[MACE-MPA-0 (machine-learned potential)] MgZnO2 [R-3m]: ΔE (vs. Fmm2 phase) = 28.61 meV per atom
[MACE-MPA-0 (machine-learned potential)] w-BN (remark: doubtful: it includes the strain energy of another functional's geometry): ΔE (vs. Fmm2 phase) = 87.65 meV per atom